DFT results

Formula & Symmetry & System & Theory & Remark & Result \\
\hline
interfacial O vacancy in the SiO2/Si(001) model 2 & - & 1.4 Å into the Si from interface 1, total charge 0, reaction: Si-Si + H2 → Si-H + H-Si & HSE06 + transition-state theory with a kT/h prefactor & one path at one site in one model; may include a change elsewhere in the stack; the reactants have a lower arrangement; not checked against measurements & log₁₀ of the forward reaction rate (s⁻¹) including zero-point energy at 125 °C -14.0; log₁₀ of the forward reaction rate (s⁻¹) including zero-point energy at 400 °C -2.8 \\
Pca2_1 ZrO2 (011) slab in vacuum (8 cation layers) & - & polar c axis, 3 O replaced with F (2 F per O) on each face of a 38 Å² surface cell & r²SCAN on r²SCAN+rVV10 geometries & not checked against measurements; includes the effect of the field from its faces' net charge; rough, as the bare film leaves this phase & reaction energy ΔEr of the pristine film with HF, releasing H2O, per O replaced by 2 F (negative if favourable) -1.669 eV \\
3C-SiC & F-43m & defect pair of C-site B and C-site B, ground-state structure at each charge state q & r²SCAN & not checked against measurements & lowest eigenvalue of the elastic dipole tensor in charge state -1, with the Fermi level at the VBM (positive for lattice expansion) 6.1 eV; median eigenvalue of Pij for q = -1 and EF = Ev (positive = lattice expansion) 17.8 eV; P_max(q = -1, EF = E_VBM), largest eigenvalue of the elastic dipole tensor (positive = expansion) 17.9 eV \\
(Y, Nb)-codoped t-HfO2 (P42/nmc) with dopants on 3.12% and 3.12% of cation sites, respectively & - & 0 GPa, Hf30YNbO64 quasirandom supercell, single configuration & GGA-PBEsol & not checked against measurements & calculated energy gap (counting any defect levels) 3.4 eV \\